{"compound": "C7H9Cl3GaN", "space_group": "P-1", "method": "r2SCAN+rVV10 shifted to the HSE06 gap", "long-wavelength index of refraction": 1.70, "electronic part of the relative permittivity (ε_el)": 2.89, "RI at 589 nm": 1.73, "long-wavelength birefringence": 0.197, "double refraction for 589 nm light": 0.224, "ν_d": 30}
{"compound": "Sr2MnS2F2", "space_group": "P-4m2", "method": "r2SCAN shifted to the HSE06 gap", "long-wavelength index of refraction": 2.00, "electronic part of the relative permittivity (ε_el)": 4.00, "RI at 589 nm": 2.07, "long-wavelength birefringence": 0.078, "double refraction for 589 nm light": 0.104, "ν_d": 19}
{"compound": "Cs2Pb2BrCl5", "space_group": "Amm2", "method": "r2SCAN+rVV10 shifted to the HSE06 gap", "long-wavelength index of refraction": 1.93, "electronic part of the relative permittivity (ε_el)": 3.73, "RI at 589 nm": 2.02, "long-wavelength birefringence": 0.058, "double refraction for 589 nm light": 0.082, "ν_d": 12}
{"compound": "YRhTe", "space_group": "F-43m", "method": "r2SCAN shifted to the HSE06 gap", "long-wavelength index of refraction": 3.74, "electronic part of the relative permittivity (ε_el)": 14.0, "RI at 589 nm": 4.05, "energy at which direct absorption first reaches 1 per micrometre [eV]": 0.94, "theoretical absorption onset relative to the band gap [eV]": 0.06, "energy at which direct absorption first reaches 10 per micrometre [eV]": 1.53}
{"compound": "AgUBr5", "space_group": "C2/c", "method": "r2SCAN+rVV10 shifted to the HSE06 gap", "long-wavelength index of refraction": 1.95, "electronic part of the relative permittivity (ε_el)": 3.79, "RI at 589 nm": 2.00, "long-wavelength birefringence": 0.114, "double refraction for 589 nm light": 0.123, "ν_d": 22}
{"compound": "TlSrYCl6", "space_group": "P-31c", "method": "r2SCAN+rVV10 shifted to the HSE06 gap", "long-wavelength index of refraction": 1.74, "electronic part of the relative permittivity (ε_el)": 3.01, "RI at 589 nm": 1.77, "long-wavelength birefringence": 0.023, "double refraction for 589 nm light": 0.024, "ν_d": 33}
{"compound": "Tl2BaTiF8", "space_group": "P2/m", "method": "r2SCAN shifted to the HSE06 gap", "long-wavelength index of refraction": 1.70, "electronic part of the relative permittivity (ε_el)": 2.89, "RI at 589 nm": 1.73, "long-wavelength birefringence": 0.064, "double refraction for 589 nm light": 0.072, "ν_d": 29}
{"compound": "TiOCl", "space_group": "Pmmn", "method": "r2SCAN+U+rVV10 shifted to the HSE06 gap", "long-wavelength index of refraction": 1.97, "electronic part of the relative permittivity (ε_el)": 3.88, "RI at 589 nm": 2.03, "long-wavelength birefringence": 0.063, "double refraction for 589 nm light": 0.089, "energy at which direct absorption first reaches 1 per micrometre [eV]": 3.04}